First-principles data

1. BaMgGa (space group P4/nmm), Cd_Ga center, 1 of 8 replaced: DFT (LDA) DOS within ~0.4 eV of E_F 0.713 states/eV per atom
2. Zr8C4O3 (space group C2/m), Vac_Zr^0 center (next to 3 C and 2 O), periodic cell with 30 atoms: HISS DOS within ~0.4 eV of E_F 0.231 states/eV per atom
3. V5P3 (space group P63/mcm): DFT-PBEsol DOS within ~0.4 eV of E_F 0.875 states/eV per atom
4. AgCuS6 (space group P-1), Ag_Cu^0 center, periodic cell with 32 atoms: HSE12s DOS within ~0.4 eV of E_F 0.245 states/eV per atom
5. MoP (space group P3m1), Sr substituting for Mo, 1 in 18: DFT-r2SCAN DOS within ~0.4 eV of E_F 0.400 states/eV per atom
6. NbV2Mo (space group P4/mmm): GAM DOS within ~0.4 eV of E_F 1.334 states/eV per atom
7. MgScPd6 (space group P4/mmm), Pd_Mg^0 center, periodic cell with 32 atoms: DFT-r2SCAN DOS within ~0.4 eV of E_F 0.801 states/eV per atom
8. Ta2NbSb (space group P42/mmc), neutral Sb vacancy, 32-atom cell: vdW-DF3-opt2 DOS within ~0.4 eV of E_F 0.876 states/eV per atom
9. Hf2TiNbN4 (space group I-4m2): MS1 DOS within ~0.4 eV of E_F 0.411 states/eV per atom
10. Ti2PdCu2 (space group P4/nmm), Vac_Ti^0 center (10-fold site), periodic cell with 40 atoms: DFT-PBEsol DOS within ~0.4 eV of E_F 0.624 states/eV per atom
11. V9W (space group P21/m): SOGGA DOS within ~0.4 eV of E_F 1.502 states/eV per atom
12. Mn7FeAl8 (space group Cmmm), middle impurity pair: HSE12s DOS within ~0.4 eV of E_F 0.281 states/eV per atom, spin polarization P close to the Fermi level -39.10 %, M_tot per cell 53.84 Bohr magnetons, largest local magnetic moment (spin contribution) 3.808 Bohr magnetons
13. Fe3Co4 (space group R-3m): DFT-HSE06 DOS within ~0.4 eV of E_F 0.263 states/eV per atom, spin polarization P close to the Fermi level -23.85 %, largest local magnetic moment (spin contribution) 3.298 Bohr magnetons
14. VRu4Ge3 (space group I4/mmm): DFT-PBEsol DOS within ~0.4 eV of E_F 0.553 states/eV per atom, spin polarization P close to the Fermi level 49.19 %, largest local magnetic moment (spin contribution) 0.760 Bohr magnetons
15. Hf2Zn3Ga (space group Fmmm): DFT-PBEsol DOS within ~0.4 eV of E_F 0.448 states/eV per atom
16. SrAg9Zn3 (space group C2/m): HSE03 DOS within ~0.4 eV of E_F 0.306 states/eV per atom
17. L10 AuCu (space group P4/mmm), Ca substituting for Cu, 1 in 16: DFT-PBEsol DOS within ~0.4 eV of E_F 0.308 states/eV per atom
18. Ag3SnSe4 (space group I-42m): r²SCAN+SOC DOS within ~0.4 eV of E_F 0.535 states/eV per atom
19. HfRuCo2B (space group P2/m): DFT-PBEsol (remark: doubtful: the average over energy may be far from the value at the Fermi level itself, and can even change the other way) DOS within ~0.4 eV of E_F 0.507 states/eV per atom, spin polarization P close to the Fermi level -24.10 %
20. Y5Ge3 (space group P63/mcm), Cd_Ge center, 1 of 12 replaced: DFT-HSE06 DOS within ~0.4 eV of E_F 0.445 states/eV per atom
21. MoVS3Se (space group Pmm2), neutral S vacancy (site 2 of 3), 24-atom cell: DFT (LDA) DOS within ~0.4 eV of E_F 0.500 states/eV per atom
22. TaNb2Ge2 (space group P4/mbm), Al_Ge center, 1 of 12 replaced: DFT-HSE06 DOS within ~0.4 eV of E_F 0.405 states/eV per atom
23. Pt6Cu5As (space group Immm), Pt_Cu^0 center (site 1 of 3), periodic cell with 36 atoms: DFT-r2SCAN DOS within ~0.4 eV of E_F 0.465 states/eV per atom
24. TiAl3 (space group I4/mmm): rev-vdW-DF2 DOS within ~0.4 eV of E_F 0.390 states/eV per atom